We ran PBEsol on rescaled r²SCAN geometries (VASP) on titanium at a substitutional silicon site at the extrinsic stacking fault on the (111) plane in silicon (Si) (Fd-3m) (net charge 0, measured from its energy on the bulk site) (remark: not checked against measurements) and found that its site energy at 1.2 Å from the fault center (cubic stacking) is -0.027 eV, its site energy at 2.0 Å from the fault center (hexagonal stacking) is -0.007 eV and its site energy at 5.1 Å from the fault center (cubic stacking) is -0.029 eV.
We ran r2SCAN on an O atom (bonded to 1 In and 2 Ga; 2.45 Å from the defect) at an O vacancy (charge 0; the missing O was bonded to 1 In and 2 Ga; nearest metals Ga at 1.5 Å, In at 1.9 Å, Ga at 2.7 Å, Zn at 3.2 Å and Zn at 3.3 Å) in a-InGaZnO4 (low density, 4.75 g/cc) (remark: not checked against measurements; a learned potential made the glass; with the core hole its sign may differ) and found that its initial-state O 1s core-level shift (CLS) from the mean O binding energy in the defect-free film is 0.07 eV and its initial-state contribution to the O 1s binding energy shift, referenced to the same atom with no defect present is 0.07 eV.
When [Ru(C5H5N)(H2O)5]³⁺ dissolved in water (octahedral, doublet, ligand bound by 1 ring N; ligand, in any protonation state: pyridine) is calculated with ωB97M-V/SMD//B3LYP-D4 with no outer waters, the WBI(Ru–N_ring) is 0.49, the lowest Ru–OH2 Wiberg bond index is 0.28 and the Ru–H₂O Wiberg bond order (highest value) is 0.41.
We ran ωB97M-V/C-PCM//B3LYP-D4 on the aqueous cleavage of the Si-Si bond of SiH(SiH3)2-SiH3 (a cluster model of silicon) by water (helped by NH3) (3 further explicit waters, etchant at 1 mol/L, associative path) (remark: this method missed its lab check) and found that its Gibbs free energy barrier at 25 °C (largest rise from the reactants or any preceding minimum) is 105.8 kJ mol⁻¹ and its log10 of the pseudo-first-order Eyring rate constant per bond in s⁻¹ at 25 °C and 1 mol/L etchant is -5.7.